First-principles data

In2S3 (space group C2/c) by r2SCAN => shortest distance from In to another atom 2.514 Å